Simulation summary

Q: What does mBJ give for BiFeLaO6Sc in R3, No. 146 (+1.6% (0001) biaxial strain)?
A: The highest spin moment of any atom is 4.106 μ_B.

Task: estimate the HSE06 result for Pb2CuTeO6 in I4/m (+1% biaxial strain in the (001) plane).
Answer: highest spin moment of any atom 0.776 μ_B

Task: estimate the PBE result for B3FePt6Zn5 in Cmcm, No. 63.
Answer: highest spin moment of any atom 2.950 μ_B

Task: estimate the PBE result for Sb2FeAlO6 in C2/m (remark: doubtful).
Answer: highest spin moment of any atom 2.067 μ_B

Task: estimate the PBEsol result for VO2 in I4/m (at 10 GPa).
Answer: highest spin moment of any atom 0.993 μ_B

Q: What does PBE give for AlGa2GdO6 in Cm, No. 8?
A: The highest spin moment of any atom is 6.764 μ_B.

Task: estimate the PBE result for Ge5Nb4V2 in Ibam, No. 72.
Answer: highest spin moment of any atom 0.000 μ_B

Task: estimate the r²SCAN result for CdCoGaO4 in Pnma.
Answer: highest spin moment of any atom 0.000 μ_B